CdAl5(001) surface in P2/m, 21.6 Å film / LDA / electron work function 4.2 eV
α-MoB2(11-20) surface, 7.6 Å film / r2SCAN+rVV10 / electron work function 5.3 eV
Heusler TiFe2Sn in Fm-3m, (110) surface, 4.2 Å film / PBEsol (remark: doubtful) / electron work function 4.1 eV
nickeline (NiAs) in P63/mmc, (11-20) surface, 3.6 Å film / PBEsol / electron work function 4.7 eV
Nb2CSb MAX phase(11-20) surface, 8.3 Å film / r2SCAN+SOC / electron work function 4.2 eV
Ru in Fm-3m, (001) surface, 7.5 Å film / PBE / electron work function 4.9 eV [measured: Ru (P63/mmc): work function 5.44 eV (single crystal, (001) face)]
CuZnS2(11-20) surface in P3m1, 7.5 Å film / r2SCAN / electron work function 6.0 eV
WC-type NbN(11-20) surface, 8.8 Å film / PBEsol / electron work function 4.1 eV [measured: NbN (phase not stated): work function 3.92 eV]